At the r2SCAN+rVV10 level, Fm-3m KF(100) on Fm-3m MnSe(100) shows a work of separation of 0.465 J/m², a shortest distance across of 2.20 Å and an interface dipole of -3.09 eV.